Calculations on CCHCHCC adsorbed on Ru(10-15) with optB88-vdW//rev-vdW-DF2 (remark: the same calculation in rev-vdW-DF2 missed its lab check) yield a formation energy with CH4(g) and H2(g) as reference states of 4.43 eV.